Computed values

## NiPdF4 in P-1
r2SCAN+U results
mass per unit volume: 5.28 g/cm³
signed distance to the hull of all other phases (positive above): 87 meV atom⁻¹

## Al2RuO6 (aluminum ruthenium oxide) in Pbcn
r²SCAN results
mass per unit volume: 4.95 g/cm³
signed distance to the hull of all other phases (positive above): 59 meV atom⁻¹
atomisation energy per atom: 5.58 eV/atom
total DOS at the Fermi energy: 0.20 per eV per atom

## intermetallic WReCo2 in Amm2
r²SCAN results
mass per unit volume: 15.28 g/cm³
signed distance to the hull of all other phases (positive above): 294 meV atom⁻¹
atomisation energy per atom: 5.95 eV/atom
total DOS at the Fermi energy: 0.78 per eV per atom

## intermetallic Ti3Mn4Al in Im-3m
GGA-PBEsol results
mass per unit volume: 6.36 g/cm³
signed distance to the hull of all other phases (positive above): 60 meV atom⁻¹
total DOS at the Fermi energy: 0.71 per eV per atom

## La4NiMn3O12 (lanthanum nickel manganese oxide) in P-1
r2SCAN+U results
mass per unit volume: 6.77 g/cm³
signed distance to the hull of all other phases (positive above): 0 meV atom⁻¹

## intermetallic CuAl in P213
GGA-PBEsol results
mass per unit volume: 5.66 g/cm³
signed distance to the hull of all other phases (positive above): 70 meV atom⁻¹
total DOS at the Fermi energy: 0.26 per eV per atom
expt.: CuAl (η, C2/m): density = 5.31 g/cm³

## Rb2K2TiSiF12 in P-3m1
r²SCAN results
mass per unit volume: 3.45 g/cm³
signed distance to the hull of all other phases (positive above): 12 meV atom⁻¹
atomisation energy per atom: 4.75 eV/atom

## Ag2CrSi (silver chromium silicide) in P4/nmm
r²SCAN results
mass per unit volume: 8.44 g/cm³
signed distance to the hull of all other phases (positive above): 71 meV atom⁻¹
atomisation energy per atom: 3.52 eV/atom
total DOS at the Fermi energy: 0.31 per eV per atom